Relaxed structures from a DFT study of the Ga vacancy at the P core of the 30° Shockley partial in GaP (F-43m)

They can include metastable forms and reference structures, such as a clean host or a free molecule. Learned potentials proposed many of the starting structures, and made any amorphous part.

The defect in the dipole's cell (Ga287P288, charge -3), relaxed in r2SCAN:
575
Lattice="20.6184 -18.908 0.9328 19.5518 18.908 -0.8187 0 0 15.4207" pbc="T T T"
P 12.016 9.054 -0.355
Ga 27.622 9.847 -0.27
P 16.521 5.886 -0.182
Ga 25.433 6.678 -0.196
P 18.735 9.029 -0.159
P 25.411 9.034 -0.198
Ga 14.257 9.824 -0.229
Ga 20.962 9.815 -0.151
P 14.288 12.193 -0.202
Ga 23.272 3.529 -0.094
P 23.216 5.888 -0.146
Ga 18.745 6.665 -0.148
P 20.973 12.175 -0.116
Ga 16.531 12.97 -0.127
Ga 23.196 12.967 -0.139
P 23.228 15.322 -0.068
Ga 14.507 0.331 0.039
Ga 21.159 0.38 0.045
P 16.598 15.333 -0.043
Ga 18.843 16.133 -0.016
P 16.873 -3.541 0.212
Ga 25.823 -2.745 0.227
Ga 12.493 -2.67 0.301
P 30.426 -3.444 0.385
P 12.366 -0.348 0.384
Ga 10.322 -6.009 0.468
Ga 30.409 -5.834 0.476
P 10.367 -3.712 0.492
P 8.077 -6.727 0.581
Ga 5.889 -2.773 0.703
Ga 32.696 -2.7 0.824
P 5.933 -0.409 0.837
Ga 3.794 0.417 0.933
P 39.65 -0.406 1.061
Ga 37.448 0.395 1.119
P 32.87 -0.353 1.228
P 4.07 2.77 1.153
Ga 6.36 3.513 1.226
P 6.396 5.892 1.316
Ga 33.164 3.607 1.442
P 10.916 2.543 1.521
P 33.2 5.955 1.479
Ga 8.656 6.658 1.491
P 30.951 2.889 1.608
P 13.145 5.864 1.638
Ga 28.755 6.737 1.612
P 28.742 9.079 1.635
Ga 10.895 9.858 1.551
P 9.472 -0.473 1.702
Ga 13.064 3.462 1.681
P 26.555 5.904 1.723
Ga 15.368 6.659 1.727
P 15.381 9.032 1.71
Ga 24.297 9.819 1.738
P 17.7 2.737 1.831
P 24.398 2.748 1.837
Ga 19.917 3.52 1.844
Ga 26.606 3.542 1.775
P 19.872 5.882 1.787
Ga 22.094 6.668 1.781
P 22.076 9.028 1.772
Ga 17.613 9.815 1.765
P 17.638 12.18 1.802
P 24.302 12.173 1.769
Ga 19.87 12.969 1.822
P 28.886 -0.388 1.88
Ga 24.523 0.388 1.935
P 19.926 15.331 1.904
Ga 22.16 16.131 1.887
P 15.611 -0.4 2.033
P 22.315 -0.404 1.971
Ga 17.808 0.376 1.993
P 18.014 -16.143 2.121
Ga 20.242 -15.348 2.089
P 20.227 -3.544 2.109
Ga 22.447 -2.761 2.108
Ga 15.743 -2.747 2.141
P 20.301 -12.985 2.165
Ga 15.865 -12.178 2.223
Ga 22.537 -12.203 2.174
P 15.867 -9.825 2.249
P 22.553 -9.838 2.202
Ga 24.792 -9.057 2.244
Ga 18.087 -9.04 2.205
P 18.063 -6.685 2.191
P 24.779 -6.691 2.218
Ga 20.284 -5.901 2.173
P 13.548 -3.545 2.244
P 26.971 -3.533 2.196
Ga 29.204 -2.707 2.236
Ga 30.94 0.63 2.24
Ga 13.605 -5.883 2.272
Ga 27.014 -5.896 2.286
Ga 9.212 -2.741 2.311
P 29.278 -9.859 2.386
Ga 11.417 -9.056 2.378
P 11.404 -6.717 2.41
P 31.534 -6.663 2.438
Ga 6.967 -5.932 2.52
Ga 33.786 -5.911 2.648
P 7.007 -3.594 2.571
Ga 7.372 0.307 2.602
P 33.841 -3.546 2.733
Ga 36.108 -2.777 2.826
P 2.744 -0.408 2.863
Ga 0.551 0.4 2.919
P 36.341 -0.417 3.028
Ga 34.148 0.365 3.125
P 7.512 2.675 3.13
P 34.249 2.756 3.326
Ga 9.824 3.39 3.355
P 9.774 5.815 3.443
Ga 32.095 6.729 3.427
Ga 29.882 3.699 3.548
P 29.856 6.021 3.54
Ga 12.002 6.645 3.533
P 12.013 9.038 3.502
Ga 14.252 9.821 3.624
Ga 27.63 9.844 3.58
P 14.293 2.707 3.653
P 27.723 2.76 3.695
Ga 16.518 3.495 3.726
P 16.508 5.87 3.668
P 23.221 5.889 3.706
Ga 18.735 6.657 3.705
Ga 25.438 6.684 3.656
P 18.733 9.024 3.694
P 25.414 9.039 3.655
Ga 20.961 9.814 3.703
P 14.278 12.194 3.656
P 20.982 12.178 3.738
Ga 16.521 12.968 3.731
Ga 23.21 12.973 3.711
Ga 27.796 0.377 3.824
P 21.061 2.741 3.779
Ga 23.272 3.529 3.758
P 16.579 15.332 3.822
P 23.269 15.335 3.784
Ga 18.822 16.129 3.843
P 12.095 -0.439 3.922
P 18.988 -0.404 3.908
P 25.601 -0.403 3.901
Ga 14.311 0.331 3.91
Ga 21.188 0.382 3.888
P 21.339 -16.14 4.011
Ga 23.587 -15.35 4.019
Ga 19.096 -2.759 4.027
Ga 16.907 -15.348 4.066
P 16.963 -12.984 4.134
P 23.649 -12.984 4.104
Ga 19.188 -12.196 4.1
P 19.2 -9.834 4.129
Ga 21.429 -9.05 4.126
P 21.41 -6.69 4.109
Ga 16.945 -5.899 4.121
Ga 23.641 -5.909 4.131
P 16.891 -3.549 4.061
P 23.584 -3.549 4.059
Ga 25.812 -2.754 4.09
Ga 25.901 -12.211 4.163
P 25.92 -9.837 4.184
Ga 14.757 -9.041 4.188
P 14.733 -6.695 4.181
P 28.171 -6.663 4.239
P 30.441 -3.441 4.236
Ga 12.446 -2.699 4.188
P 12.545 -9.841 4.271
Ga 28.165 -9.046 4.287
Ga 10.259 -5.868 4.321
Ga 30.414 -5.832 4.329
P 10.225 -3.504 4.327
P 8.063 -6.718 4.432
Ga 5.958 -2.78 4.535
P 6.212 -0.418 4.616
Ga 32.733 -2.732 4.667
Ga 3.978 0.389 4.747
Ga 31.008 0.626 4.722
P 39.585 -0.409 4.932
Ga 37.387 0.397 5.002
P 4.102 2.756 4.998
Ga 6.378 3.511 5.035
P 33.06 -0.41 5.073
P 6.403 5.888 5.158
Ga 33.185 3.612 5.277
P 33.207 5.958 5.335
Ga 8.658 6.648 5.324
P 30.987 2.872 5.425
Ga 10.894 9.855 5.402
P 10.938 2.63 5.464
P 13.14 5.859 5.498
Ga 28.75 6.742 5.492
P 28.74 9.082 5.498
Ga 13.166 3.472 5.558
Ga 26.597 3.546 5.611
P 19.874 5.881 5.639
P 26.55 5.907 5.578
Ga 15.374 6.651 5.579
Ga 22.095 6.665 5.632
P 15.377 9.025 5.562
P 22.074 9.025 5.627
Ga 17.612 9.809 5.618
Ga 24.295 9.81 5.593
P 24.292 12.164 5.629
P 29.062 -0.338 5.725
P 17.703 2.737 5.673
P 24.391 2.748 5.691
Ga 19.922 3.519 5.692
P 17.639 12.174 5.653
Ga 19.872 12.967 5.672
P 19.931 15.329 5.748
Ga 22.164 16.136 5.724
P 15.64 -0.409 5.804
P 22.294 -0.407 5.84
Ga 17.837 0.377 5.806
Ga 24.493 0.388 5.814
Ga 20.231 -15.346 5.946
P 18 -16.142 5.98
P 20.296 -12.983 6.02
Ga 22.532 -12.195 6.028
Ga 20.284 -5.903 6.031
P 20.225 -3.546 5.969
P 26.993 -3.515 6.048
Ga 15.764 -2.757 5.98
Ga 22.444 -2.763 5.967
Ga 11.261 0.288 5.979
Ga 15.87 -12.176 6.078
P 15.868 -9.824 6.109
P 22.553 -9.831 6.056
Ga 24.793 -9.051 6.099
Ga 18.089 -9.041 6.063
P 18.063 -6.687 6.051
P 24.786 -6.683 6.073
Ga 13.619 -5.924 6.119
Ga 27.024 -5.884 6.139
P 13.577 -3.587 6.067
Ga 29.232 -2.675 6.084
P 29.281 -9.867 6.237
Ga 11.418 -9.067 6.199
P 11.405 -6.728 6.196
P 31.53 -6.665 6.295
Ga 6.957 -5.962 6.382
Ga 9.179 -2.882 6.373
Ga 33.781 -5.911 6.512
P 6.96 -3.621 6.462
P 33.828 -3.544 6.612
P 2.775 -0.401 6.647
Ga 36.091 -2.767 6.693
Ga 0.575 0.4 6.724
Ga 7.112 0.385 6.676
P 36.271 -0.402 6.925
Ga 34.061 0.422 7.048
P 7.471 2.726 7.003
P 9.193 -0.595 7.069
P 34.236 2.787 7.193
Ga 9.782 3.431 7.309
P 9.766 5.832 7.3
Ga 32.088 6.733 7.281
Ga 29.889 3.596 7.382
P 29.871 5.953 7.387
Ga 12.007 6.65 7.398
P 12.012 9.039 7.357
Ga 27.621 9.837 7.438
P 14.36 2.728 7.535
P 27.705 2.776 7.54
P 16.523 5.887 7.525
Ga 25.433 6.675 7.513
P 18.735 9.029 7.55
P 25.409 9.031 7.511
Ga 14.256 9.816 7.478
P 14.286 12.187 7.508
Ga 27.874 0.423 7.617
P 21.057 2.74 7.635
Ga 16.576 3.523 7.586
Ga 23.271 3.528 7.614
P 23.215 5.887 7.562
Ga 18.75 6.666 7.56
Ga 20.962 9.813 7.559
P 20.971 12.174 7.594
Ga 16.528 12.967 7.582
Ga 23.194 12.962 7.569
P 23.22 15.32 7.642
P 25.661 -0.39 7.726
P 16.596 15.33 7.667
Ga 18.841 16.131 7.694
P 18.955 -0.402 7.768
Ga 14.622 0.375 7.756
Ga 21.164 0.38 7.751
P 21.347 -16.141 7.856
Ga 23.595 -15.351 7.86
Ga 16.906 -15.345 7.928
P 23.65 -12.986 7.95
P 16.883 -3.546 7.919
P 23.595 -3.543 7.911
Ga 19.092 -2.758 7.885
Ga 25.822 -2.743 7.936
P 12.47 -0.448 7.888
P 16.963 -12.982 7.992
Ga 19.188 -12.196 7.957
Ga 25.902 -12.219 8.009
P 19.204 -9.835 7.985
P 25.919 -9.843 8.036
Ga 14.75 -9.047 8.049
Ga 21.432 -9.049 7.982
P 14.725 -6.698 8.048
P 21.416 -6.688 7.963
Ga 16.939 -5.9 7.979
Ga 23.646 -5.904 7.984
Ga 12.507 -2.806 8.006
P 12.526 -9.823 8.128
Ga 28.164 -9.053 8.138
P 28.168 -6.669 8.094
P 30.426 -3.446 8.096
Ga 10.323 -6.048 8.17
Ga 30.408 -5.836 8.185
P 10.352 -3.741 8.18
P 8.073 -6.735 8.287
Ga 5.88 -2.788 8.402
Ga 32.695 -2.701 8.534
P 5.922 -0.413 8.535
Ga 3.776 0.417 8.639
P 39.649 -0.407 8.771
Ga 37.447 0.395 8.829
P 32.869 -0.354 8.938
P 4.069 2.77 8.863
Ga 6.352 3.528 8.924
P 6.39 5.899 9.023
Ga 33.164 3.607 9.152
P 33.2 5.954 9.19
Ga 8.651 6.648 9.196
P 9.225 -0.605 9.336
P 10.981 2.687 9.33
P 30.951 2.889 9.319
Ga 28.756 6.736 9.323
P 28.743 9.079 9.346
Ga 10.894 9.854 9.26
Ga 13.209 3.509 9.43
P 13.155 5.883 9.357
P 26.555 5.904 9.433
Ga 15.39 6.665 9.44
P 15.382 9.035 9.421
Ga 24.299 9.816 9.449
P 17.714 2.742 9.542
P 24.398 2.748 9.546
Ga 26.607 3.543 9.485
P 19.877 5.885 9.497
Ga 22.099 6.67 9.491
P 22.077 9.029 9.483
Ga 17.616 9.815 9.476
P 17.638 12.18 9.512
P 24.299 12.171 9.48
Ga 19.87 12.968 9.533
P 28.885 -0.387 9.59
Ga 24.527 0.389 9.644
Ga 19.933 3.524 9.554
P 19.925 15.33 9.614
Ga 22.157 16.131 9.599
P 15.648 -0.402 9.747
P 22.319 -0.404 9.679
Ga 11.321 0.363 9.743
Ga 17.851 0.384 9.702
P 18.014 -16.144 9.831
Ga 20.241 -15.348 9.798
P 20.233 -3.546 9.82
Ga 22.452 -2.761 9.819
P 20.299 -12.986 9.874
Ga 15.866 -12.182 9.935
Ga 22.535 -12.202 9.882
P 22.552 -9.837 9.911
Ga 18.09 -9.044 9.916
P 18.068 -6.689 9.902
P 24.778 -6.689 9.927
Ga 20.289 -5.903 9.883
P 26.97 -3.53 9.905
Ga 15.773 -2.758 9.851
Ga 29.203 -2.706 9.946
P 15.87 -9.83 9.963
Ga 24.789 -9.055 9.951
Ga 13.615 -5.912 9.988
Ga 27.013 -5.892 9.992
P 13.571 -3.56 9.959
Ga 9.208 -2.885 10.038
Ga 30.939 0.63 9.95
P 29.279 -9.868 10.092
Ga 11.42 -9.064 10.089
P 11.405 -6.72 10.122
P 31.533 -6.667 10.147
Ga 6.965 -5.952 10.23
P 6.983 -3.605 10.282
Ga 33.786 -5.914 10.358
P 33.84 -3.548 10.443
Ga 7.23 0.383 10.35
Ga 36.108 -2.778 10.536
P 2.743 -0.408 10.575
Ga 0.547 0.4 10.629
P 36.34 -0.418 10.738
Ga 34.147 0.364 10.835
P 7.509 2.709 10.846
P 34.249 2.755 11.037
Ga 32.096 6.729 11.139
Ga 9.806 3.426 11.21
P 9.772 5.832 11.158
P 12.013 9.042 11.214
Ga 29.882 3.7 11.258
P 29.856 6.022 11.252
Ga 12.011 6.653 11.265
Ga 14.254 9.822 11.338
Ga 27.634 9.846 11.293
P 14.341 2.736 11.405
P 27.722 2.761 11.406
P 16.52 5.884 11.385
P 23.224 5.892 11.417
Ga 18.749 6.666 11.419
Ga 25.441 6.687 11.367
P 18.738 9.03 11.405
P 25.417 9.043 11.366
Ga 20.966 9.818 11.415
P 14.278 12.195 11.366
P 20.984 12.181 11.448
Ga 16.522 12.969 11.442
Ga 23.212 12.975 11.426
Ga 27.796 0.377 11.534
P 21.067 2.743 11.492
Ga 16.57 3.516 11.453
Ga 23.278 3.531 11.469
P 16.579 15.332 11.532
P 23.269 15.337 11.496
P 19.003 -0.403 11.623
P 25.601 -0.402 11.612
Ga 21.201 0.384 11.599
Ga 18.821 16.13 11.555
P 21.338 -16.139 11.72
Ga 23.584 -15.347 11.732
Ga 19.107 -2.76 11.739
Ga 14.459 0.377 11.651
Ga 16.907 -15.349 11.776
P 16.964 -12.985 11.846
P 23.645 -12.983 11.813
Ga 19.188 -12.196 11.811
P 19.201 -9.835 11.841
Ga 21.43 -9.051 11.837
P 21.411 -6.69 11.82
Ga 16.951 -5.904 11.831
Ga 23.642 -5.909 11.842
P 16.901 -3.551 11.774
P 23.586 -3.549 11.77
Ga 25.813 -2.753 11.8
P 12.22 -0.398 11.804
Ga 25.893 -12.206 11.875
P 25.918 -9.833 11.891
Ga 14.76 -9.044 11.901
P 14.738 -6.697 11.899
P 28.17 -6.657 11.943
P 30.441 -3.44 11.945
Ga 12.446 -2.747 11.88
P 12.546 -9.84 11.985
Ga 28.161 -9.038 11.989
Ga 10.268 -5.877 12.042
Ga 30.414 -5.83 12.037
P 8.067 -6.713 12.146
P 10.225 -3.496 12.064
Ga 5.957 -2.781 12.263
Ga 32.733 -2.731 12.377
P 6.206 -0.417 12.361
Ga 31.008 0.627 12.432
Ga 3.965 0.393 12.467
P 39.584 -0.409 12.643
Ga 37.386 0.397 12.712
P 4.097 2.76 12.709
P 33.06 -0.409 12.783
Ga 6.367 3.522 12.783
P 6.399 5.9 12.865
Ga 33.185 3.612 12.988
P 33.208 5.959 13.046
Ga 8.647 6.683 13.04
P 30.987 2.872 13.136
Ga 10.895 9.864 13.114
P 10.931 2.667 13.231
P 13.143 5.87 13.219
Ga 28.751 6.746 13.203
P 28.741 9.086 13.211
Ga 13.172 3.485 13.31
Ga 26.599 3.548 13.322
P 26.552 5.909 13.289
Ga 15.378 6.658 13.299
Ga 22.099 6.669 13.345
P 15.38 9.03 13.275
P 22.077 9.028 13.338
Ga 17.615 9.812 13.33
Ga 24.298 9.815 13.305
P 24.296 12.168 13.342
P 29.062 -0.338 13.436
P 17.716 2.742 13.399
P 24.392 2.749 13.404
Ga 19.931 3.524 13.409
P 19.878 5.885 13.352
P 17.641 12.177 13.363
Ga 19.873 12.969 13.384
Ga 22.166 16.138 13.441
P 15.664 -0.407 13.546
Ga 17.854 0.383 13.522
Ga 24.494 0.389 13.526
P 19.933 15.331 13.459
P 22.295 -0.406 13.555
P 18 -16.142 13.69
Ga 20.231 -15.345 13.658
P 20.296 -12.983 13.731
Ga 22.532 -12.195 13.742
Ga 20.285 -5.903 13.743
P 20.226 -3.546 13.683
Ga 15.762 -2.758 13.686
Ga 22.445 -2.762 13.679
Ga 15.87 -12.176 13.789
P 15.869 -9.823 13.822
P 22.554 -9.831 13.767
Ga 24.794 -9.05 13.811
Ga 18.089 -9.041 13.774
P 18.064 -6.686 13.764
P 24.786 -6.682 13.784
Ga 13.615 -5.898 13.826
Ga 27.024 -5.883 13.849
P 13.565 -3.554 13.789
P 26.994 -3.515 13.758
Ga 29.232 -2.675 13.794
P 29.276 -9.843 13.936
Ga 11.418 -9.059 13.912
P 11.407 -6.718 13.917
Ga 11.224 0.353 13.897
P 31.531 -6.659 14.003
Ga 6.962 -5.953 14.101
Ga 9.179 -2.838 14.135
Ga 33.783 -5.907 14.223
P 6.969 -3.615 14.18
P 33.829 -3.542 14.322
Ga 36.092 -2.765 14.404
P 2.774 -0.4 14.365
Ga 0.575 0.401 14.435
Ga 7.136 0.408 14.421
P 36.272 -0.401 14.636
P 7.488 2.753 14.716
Ga 34.062 0.423 14.758
P 9.182 -0.58 14.855
P 34.237 2.787 14.903
P 9.754 5.894 14.989
Ga 32.088 6.736 14.992
Ga 9.808 3.512 15.111
Ga 29.89 3.597 15.093
P 29.871 5.954 15.097
Ga 12.002 6.668 15.12
Ga 27.874 0.423 15.328
P 14.345 2.714 15.256
P 27.705 2.776 15.251
Ga 16.548 3.517 15.303
P 25.661 -0.391 15.439
P 21.058 2.74 15.351
P 18.95 -0.4 15.489
P 21.346 -16.14 15.566
Ga 23.593 -15.351 15.578
Ga 16.906 -15.344 15.639
P 23.594 -3.543 15.623
Ga 19.083 -2.756 15.595
P 16.964 -12.981 15.703
P 23.652 -12.986 15.661
Ga 19.189 -12.195 15.669
Ga 25.905 -12.22 15.729
P 19.204 -9.834 15.696
P 25.921 -9.843 15.748
Ga 21.432 -9.049 15.694
P 21.416 -6.688 15.675
Ga 16.933 -5.893 15.688
Ga 23.646 -5.904 15.696
P 12.525 -9.819 15.839
Ga 14.746 -9.035 15.756
P 14.718 -6.685 15.755
P 28.168 -6.665 15.804
Ga 28.164 -9.048 15.851
